First-principles data

r²SCAN gives K3AlV2O8 in P-3m1 a formation energy of -2.64 eV atom⁻¹.